At the MACE-MPA-0 (machine-learned potential) level, cubic La3 Mg1 O1 (space group Pm-3m, #221) (uniaxial [001] strain of +1%) shows an E_strained − E_unstrained of 0.502 meV atom⁻¹ and a σ (uniaxial, tension positive) of 0.607 GPa. At the r2SCAN+D3(BJ)-ATM level, Ce2O2Cl5 (space group Cmmm) (-0.75% biaxial strain in the (010) plane) shows an E_strained − E_unstrained of 1.157 meV atom⁻¹ and an avg. in-plane stress (+ = tension) of -1.106 GPa. At the SevenNet-l3i5 (machine-learned potential) level, Zr2TaMn3 (space group P4/mmm) (+0.8% uniaxial strain along [001]) shows an E_strained − E_unstrained of 0.319 meV atom⁻¹ and a σ (uniaxial, tension positive) of 0.791 GPa. According to PBEsol, tetragonal Ba2 Ge1 Hf1 O6 (space group P4/mmm, #123) (uniaxial [100] strain of -2%) has an E_strained − E_unstrained of 4.708 meV atom⁻¹ and a σ (uniaxial, tension positive) of -5.880 GPa. At the GFN1-xTB (tight binding) level, Pb4STe3 (space group P4/mmm) (+2% uniaxial strain along [001]) shows an E_strained − E_unstrained of 10.22 meV atom⁻¹ and a σ (uniaxial, tension positive) of 5.498 GPa. At the WC level, hexagonal ordered Si0.5Sn0.5 (space group P63mc, #186) (+3% equibiaxial strain in (0001), other strain components zero) shows an E_strained − E_unstrained of 21.63 meV atom⁻¹ and an avg. in-plane stress (+ = tension) of 3.898 GPa. At the PET-OMat-S (machine-learned potential) level, tetragonal As1 Mn1 Mo1 (space group P4/nmm, #129) (+3% strain along the [100] axis, no transverse cell relaxation) shows an E_strained − E_unstrained of 5.141 meV atom⁻¹ and a σ (uniaxial, tension positive) of 3.512 GPa. According to SevenNet-0+D3(BJ) (machine-learned potential), NaSrHfNbO6 (space group F-43m) (+3% biaxial strain in the (001) plane) has an E_strained − E_unstrained of 28.26 meV atom⁻¹ and an avg. in-plane stress (+ = tension) of 10.70 GPa. At the CHGNet 0.3.0 (machine-learned potential) level, orthorhombic Fe2 Ni5 Pt1 (space group Cmmm, #65) ((001)-plane biaxial strain: +1%) shows an E_strained − E_unstrained of 0.625 meV atom⁻¹ and an avg. in-plane stress (+ = tension) of 0.851 GPa. At the PET-OMAD-S (machine-learned potential) level, tetragonal ordered In0.4Ga0.6As0.8Sb0.2 (space group I-4m2, #119) (uniaxial [100] strain of +1%) shows an E_strained − E_unstrained of 0.577 meV atom⁻¹ and a σ (uniaxial, tension positive) of 0.696 GPa. According to PBEsol, cubic Co5 Ti1 (space group F-43m, #216) (+2.25% equibiaxial strain in (001), other strain components zero) (remark: doubtful) has an E_strained − E_unstrained of 14.98 meV atom⁻¹ and an avg. in-plane stress (+ = tension) of 9.539 GPa. According to PET-OMat-S+D3(BJ) (machine-learned potential), monoclinic ordered Ta0.25Nb0.75As0.5P0.5 (space group Cm, #8) ((001)-plane biaxial strain: +1.5%) has an E_strained − E_unstrained of 6.610 meV atom⁻¹ and an avg. in-plane stress (+ = tension) of 4.177 GPa. According to PBEsol, γ-trititanium pentoxide ([010], [100] shear strain component = +4.5%) has an E_strained − E_unstrained of 4.905 meV atom⁻¹ and a τ_shear of 3.131 GPa. According to rev-vdW-DF2, O1-nickel dioxide (space group P-3m1, #164) ([11-20], [1-100] shear strain component = +2.25%) has an E_strained − E_unstrained of 2.002 meV atom⁻¹ and a τ_shear of 2.897 GPa. According to r2SCAN, monoclinic Bi2WO6 (BWO) (space group C2/m, #12) (uniaxial [010] strain of -3%) (remark: doubtful) has an E_strained − E_unstrained of 12.25 meV atom⁻¹. According to MEAM (force field), hexagonal Ni7 Pt1 (space group P-6m2, #187) (+2.4% equibiaxial strain in (0001), other strain components zero) has an E_strained − E_unstrained of 18.05 meV atom⁻¹ and an avg. in-plane stress (+ = tension) of 9.756 GPa. At the r2SCAN level, rhombohedral ordered Ba0.8Ca0.2Te (space group R-3m, #166) ((0001)-plane biaxial strain: +1.5%) shows an E_strained − E_unstrained of 2.708 meV atom⁻¹ and an avg. in-plane stress (+ = tension) of 0.728 GPa. At the HSE03 level, tetragonal NbAs (niobium arsenide) (space group I41md, #109) ([100], [001] shear strain component = +2.25%) shows an E_strained − E_unstrained of 2.189 meV atom⁻¹ and a τ_shear of 1.984 GPa. At the MACE-MPA-0 (machine-learned potential) level, rhombohedral Hg2 S5 Se2 Zn5 (space group R3m, #160) (+1.6% equibiaxial strain in (0001), other strain components zero) shows an E_strained − E_unstrained of 4.723 meV atom⁻¹ and an avg. in-plane stress (+ = tension) of 1.974 GPa. According to r2SCAN, LaCo2B2 (space group I4/mmm) (+3% uniaxial strain along [001], other dimensions held) (remark: doubtful) has an E_strained − E_unstrained of 6.958 meV atom⁻¹. At the LDA level, hcp magnesium metal (space group P63/mmc, #194) ((0001)-plane biaxial strain: +3%) (remark: doubtful: the k-mesh, or the interpolation on it, may be too coarse) shows an E_strained − E_unstrained of 9.545 meV atom⁻¹ and an avg. in-plane stress (+ = tension) of 2.380 GPa. At the r2SCAN level, orthorhombic N2 S1 Ti2 (space group Cmc21, #36) (uniaxial [001] strain of +2%) shows an E_strained − E_unstrained of 1.971 meV atom⁻¹ and a σ (uniaxial, tension positive) of 1.803 GPa. According to r2SCAN, YScIn2N4 (space group R3m) (+3% biaxial strain in the (0001) plane, other dimensions held) (remark: doubtful: two programs disagree under PBEsol) has an E_strained − E_unstrained of 30.30 meV atom⁻¹. At the PBEsol level, tetragonal Cr1 Pd3 (space group I4/mmm, #139) ((001)-plane biaxial strain: -0.8%) shows an E_strained − E_unstrained of 1.121 meV atom⁻¹ and an avg. in-plane stress (+ = tension) of -1.714 GPa. According to PET-OMat-S (machine-learned potential), orthorhombic SrRuO3 (SRO) (space group Imma, #74) ((010)-plane biaxial strain: +2%) has an E_strained − E_unstrained of 9.257 meV atom⁻¹ and an avg. in-plane stress (+ = tension) of 5.914 GPa. According to r2SCAN+D3(BJ), monoclinic C2 N4 O4 Te3 (space group C2/c, #15) (+2.4% strain along the [010] axis, no transverse cell relaxation) (remark: doubtful: the cell isn't fully relaxed) has an E_strained − E_unstrained of 1.420 meV atom⁻¹ and a σ (uniaxial, tension positive) of 0.997 GPa. According to PET-OMAD-S (machine-learned potential), tetragonal ordered Ge0.5Si0.5O2 (space group I41md, #109) (+3% equibiaxial strain in (001), other strain components zero) has an E_strained − E_unstrained of 21.68 meV atom⁻¹ and an avg. in-plane stress (+ = tension) of 12.18 GPa. According to CHGNet 0.3.0 (machine-learned potential), monoclinic ordered AgSnSi0.5Ge0.5Se4 (space group C2, #5) (-3% equibiaxial strain in (010), other strain components zero) (remark: doubtful: it relaxed to a cell whose proportions differ from the given one's by over 8%) has an E_strained − E_unstrained of 6.042 meV atom⁻¹ and an avg. in-plane stress (+ = tension) of -1.280 GPa. According to r2SCAN+D3(BJ), orthorhombic C2H6Cl5TaTe (space group Cmc21, #36) ([010], [001] shear strain component = +5.4%) has an E_strained − E_unstrained of 0.940 meV atom⁻¹ and a τ_shear of 0.318 GPa. According to r2SCAN, 3R-LaCuO2 ((10-10)-plane biaxial strain: -0.8%) has an E_strained − E_unstrained of 1.414 meV atom⁻¹ and an avg. in-plane stress (+ = tension) of -1.578 GPa. According to PET-MAD-S 1.6 (machine-learned potential), orthorhombic C4 Lu1 Mn4 Sc1 (space group F222, #22) ((001)-plane biaxial strain: +2.4%) has an E_strained − E_unstrained of 12.03 meV atom⁻¹ and an avg. in-plane stress (+ = tension) of 7.541 GPa. According to PET-OMat-S (machine-learned potential), tetragonal Al1 Ni6 Te2 (space group I4mm, #107) (uniaxial [001] strain of +1.5%) has an E_strained − E_unstrained of 0.733 meV atom⁻¹ and a σ (uniaxial, tension positive) of 1.114 GPa.